Calculated properties

Formula & System & Functional & Remark & Result \\
\hline
IrH(PF$_{3}$)$_{4}$* on O-precovered Ir(111), 5.0 O nm⁻² & 1.61 nm² cell & optB88-vdW//rev-vdW-DF2 & the same calculation in rev-vdW-DF2 missed its lab check on clean surfaces; an adsorbed state may be short-lived & change in adsorption energy from the clean surface (positive if weaker) -0.07 eV \\
amorphous In-Ga-Zn oxide (In:Ga:Zn = 2:1:1) & In atom (with a share of the trapped electrons; neighbours O at 2.10, 2.14 and 2.26 Å; nearest metal Zn at 2.76 Å; 4.51 Å from the defect) at an O vacancy holding one H (charge -1; as H on metal; the missing O was bonded to 2 Ga and 1 Zn; nearest metals Ga at 1.7 Å, Ga at 1.9 Å, Zn at 2.4 Å, Ga at 2.6 Å and Ga at 3.7 Å) & r²SCAN & not checked against measurements; a learned potential made the glass; the structure isn't a minimum in HSE06; metals trap two of the electrons, and in HSE06 such forms are almost never as stable as charge +1; without the cell's charged background, about 0.2 eV higher per unit of positive charge; with the core hole its sign may differ & initial-state In 1s binding-energy shift (relative to its element's mean in the defect-free film) 0.50 eV; initial-state In 1s binding-energy shift (relative to the same atom without the defect) 0.26 eV \\
second transition state for Si-N bond cleavage in the silicon nitride cluster model Si(NHSiH$_{3}$)$_{2}$(NH$_{2}$)-NH$_{2}$ by HF in water & 3 further explicit waters, etchant at 1 mol/L, associative path; at this point: Si-N breaks & B3LYP-D4/C-PCM & - & Si-N distance (bond to the leaving group) 2.771 Å; magnitude of the imaginary frequency 65 cm-1 \\
the gas-phase reaction HfI4 + SiH3OH → Hf(OSiH3)I3 + HI & second reactant: a molecular model of a lone silanol, in its smallest model; surface modeled: silica & CCSD(T)//ωB97X-D3(BJ) & not checked against measurements & reaction enthalpy at 298 K -30.8 kJ/mol \\
bare RuAl(110) & N atom (bonded to 2 C and Si, and to Ru of the surface; one of 2 alike) of intact adsorbed SiH(NMe2)3, coverage 1.00 per nm² & RPBE ΔSCF on r²SCAN+rVV10 geometries & its lab check passed, but had no case like this; at best metastable, as a reacted form is lower; the hole is probably overscreened in this small cell & core-level N 1s binding energy (from the Fermi level, calibrated to one measured line) 399.72 eV \\
free-standing (010) slab of polar orthorhombic (Pca21) Hf$_{0.5}$Zr$_{0.5}$O$_{2}$ with 6 cation layers & polar axis c, Hf and Zr in alternate planes, with 1 H2O taken up on each face per 27 Å² cell & one-shot HSE06 on r²SCAN+rVV10 orbitals and geometries & not checked against measurements; sensitive to the arrangement of H; the k-mesh can miss a band edge & ionisation energy (mean of both faces) 7.59 eV; electron affinity (mean of both faces) 1.85 eV; calculated band gap (counting any surface states) 5.7 eV \\
aqueous cleavage of the Si-O bond of Si(CH2SiH3)(OH)2-OSiH3 (a cluster model of a low-k film or a silane's monolayer) by HF & 3 further explicit waters, etchant at 1 mol/L, associative path & r²SCAN-D4/SMD//B3LYP-D4 & this method missed its lab check; the change with temperature is unreliable & log10 of the Eyring rate per bond in s⁻¹ (80 °C, 1 mol/L of etchant) 3.5 \\
amorphous InGaZnO$_{4}$ with 6.9 OH per 100 Å² of surface & reaction OH* + BuSH → SBu* + H2O (BuSH = butanethiol), 1.16 nm² cell, gas at 10 Pa & transition-state theory on r²SCAN+rVV10 & this method missed its lab check on sticking probabilities; one patch of a glass that a learned potential made; the slab has a lower form & log10 of the net rate per site in s⁻¹, ignoring competing reactions (150 °C) 4.4; log10 of the net rate per site in s⁻¹, ignoring competing reactions (250 °C) 4.3; log10 of the net rate per site in s⁻¹, ignoring competing reactions (350 °C) 4.0; log10 of the net rate per site in s⁻¹, ignoring competing reactions (450 °C) 3.5 \\
Ge dangling-bond center with three Ge-O back bonds near the interface of nitrided GeO$_{2}$ on (001)-oriented Ge & 5.1 Å into the amorphous GeO2 from interface 1, total charge 0, reaction: Ge• + H2 → Ge-H + H & HSE & one path at one site in one model; the end was held apart, and is no minimum; not checked against measurements & energy of the final state relative to the neutral dangling bond alone and H2 in the gas 1.07 eV \\
pair of neutral B and Pd atoms in vacuum & lowest electronic state found, spin-unrestricted & scalar-relativistic r²SCAN & - & net number of unpaired spins (0.125 Å apart) 3; net number of unpaired spins (0.15 Å apart) 3; net number of unpaired spins (0.2 Å apart) 1; net number of unpaired spins (0.25 Å apart) 1; net number of unpaired spins (0.3 Å apart) 1; net number of unpaired spins (0.35 Å apart) 1 \\
Si(OEt)4 adsorbed on α-cristobalite SiO2(101) with 2.4 OSiMe3 and 2.4 OH per nm² & coverage 0.61 per nm², intact & r²SCAN+rVV10 & one of several forms of this termination & deformation energy of the surface 0.28 eV; deformation energy of the adsorbate 0.16 eV; interaction energy of the deformed adsorbate and surface -1.35 eV; nonlocal dispersion term of the adsorption energy -0.75 eV \\
Pca21-phase Hf$_{0.5}$Zr$_{0.5}$O$_{2}$ doped with 6.25% La and 6.25% Ga (cation-site basis) and containing 3.12% compensating O vacancies (O-site basis) & stress-free, one quasi-random Hf14Zr14La2Ga2O62 cell, lowest unconstrained path found for polarization reversal in 32 formula units & r²SCAN+rVV10 & not checked against measurements; the path passes a structure below both polar states & switching barrier 10.1 meV per formula unit \\